Computed values

## YAlO3 (R32), -1% uniaxial strain along [0001]
PBEsol results
remark: doubtful
hole effective mass (harmonic mean over directions): 1.686 m_0

## Rh9Mo (P-6m2)
r2SCAN results
average DOS within approximately ±0.2 eV of the Fermi level: 1.411 states/eV per atom

## Mo3W4 (Fmm2), under uniaxial strain of +2% in the [010] direction
PBEsol results
length of lattice vector a: 3.133 Å
length of lattice vector b: 4.537 Å
unit-cell parameter c: 30.93 Å
ρ: 15.46 g cm⁻³
mean nearest-neighbour (NN) spacing: 2.705 Å
shortest center-to-vertex distance in the W coordination polyhedron: 2.703 Å

## WHfO5 (Pmn21), (010)-plane biaxial strain: +0.5%
PET-MAD-S 1.6 (machine-learned potential) results
energy relative to the unstrained structure: 0.785 meV/atom
mean in-plane stress (negative in compression): 1.699 GPa

## Pd4YB (P6/mmm)
LAK results
average DOS within approximately ±0.4 eV of the Fermi level: 0.310 states/eV per atom

## ReZrS2Te2 (P-6m2), keeping the MoReS2Te2 lattice
PBE+D3(BJ) results
mean nearest-neighbour (NN) spacing: 2.649 Å
avg. NN distance at the Zr site (6 neighbors): 2.892 Å

## Lu4CoSn8 (Pmm2), -0.5% biaxial strain in the (001) plane
r2SCAN results
average DOS within approximately ±0.4 eV of the Fermi level: 0.459 states/eV per atom
energy relative to the unstrained structure: 0.616 meV/atom
mean in-plane stress (negative in compression): -0.628 GPa

## ZnPdO2 (Pmna), +2% biaxial strain in the (010) plane
MACE-MPA-0 (machine-learned potential) results
energy relative to the unstrained structure: 4.666 meV/atom
mean in-plane stress (negative in compression): 2.982 GPa